Computed values

InAl₃As₄ (P4̄3m), hafnium-for-indium substitution, ordered phase of the alloy by HSE (remark: spin-orbit coupling matters here, and is left out; less sure for a partly filled d or f shell; this method missed its lab check) => (1+/0) CTL above the VBM 1.68 eV, (1+/0) CTL below the CBM 0.47 eV
amorphous InGaZnO_x (In/Ga/Zn molar ratio 10/1/1), O atom (bonded to 3 In and 1 Zn; 3.84 Å from the defect) at interstitial H (charge -1; as a hydroxyl; nearest metals In at 2.4 Å, In at 2.7 Å, In at 2.8 Å, Ga at 2.9 Å and In at 3.4 Å) by LAK on r²SCAN geometries (remark: such values missed their lab check; a learned potential made the glass; the structure isn't a minimum in HSE06; it may ionize in a larger cell; metals trap two of the electrons, and in HSE06 such forms are almost never as stable as charge +1; includes a lasting rearrangement of the glass) => ¹⁷O quadrupolar coupling constant C_Q 3.31 MHz